Task: estimate the TASK result for a vacancy on the Si site near the interface of SiO2 on the polar faces of 4H-polytype SiC, model 4 (in 4H-SiC, 1.3 Å from C-face SiO2/4H-SiC(000-1) interface 2, site coordinated by 4 C) (remark: one site in one model; one charge is only metastable; the same calculation in HSE06 missed its lab check).
Answer: transition level above valence band of 4H-SiC (-3/-4) 4.07 eV